Simulation summary

Li₂SmCuAs₂ in P3m1; DFT-r2SCAN; density 6.09 g/cm³
Rb2AgP in Cmcm; r²SCAN+rVV10; net magnetic moment 0.0 μB/atom